First-principles data

bulk SrF2 crystal (Fm-3m), etch reaction SrF2(s) + HI(g) → SrFI(g) + HF(g) by ωB97M-V//r2SCAN+rVV10 (remark: only r2SCAN+rVV10 has a lab check's verdict) → overall energy of reaction per atom etched 4.12 eV
amorphous In-Ga-Zn oxide (In:Ga:Zn = 4:2:3), In atom (bonded to 6 O; 3.71 Å from the defect) at an O vacancy with one H 3.5 Å away (charge -1; as H on metal; the missing O was bonded to 3 In and 1 Zn; the metals nearest to the vacant site are In at 1.9 Å, In at 2.2 Å, In at 2.2 Å, In at 2.4 Å and Zn at 2.9 Å) by LAK on r2SCAN geometries (remark: such values missed their lab check, which had only other elements; a learned potential made the glass; it may ionize in a larger cell; metals trap two of the electrons, and in HSE06 such forms are almost never as stable as charge +1) → ¹¹⁵In quadrupole coupling C_Q (eQV_zz/h) 62 MHz
ZrN (Fm-3m), vacancy-mediated Os diffusion, substituting for N, as a complex with a vacant N site by r2SCAN → Bader atomic charge of osmium in the transition-state configuration -1.65 e, magnetic moment of Os at the transition state 0 μ_B, V_rel (saddle point) 24.4 Å3, shortest Os-N interatomic distance at the saddle point 2.08 angstrom, shortest Os-Zr interatomic distance at the saddle point 2.43 angstrom
a-InZnO (In:Zn = 5:1), O atom (bonded to 3 In and 2 Zn; 2.85 Å from the defect) at interstitial H (charge -1; as H on metal; nearest metals In at 1.8 Å, In at 1.9 Å, Zn at 2.2 Å, Zn at 3.5 Å and In at 3.5 Å) by HSE06 on r2SCAN geometries (remark: such values missed their lab check; a learned potential made the glass; usually not the lowest form at this charge) → C_Q (e²qQ/h) of ¹⁷O 1.55 MHz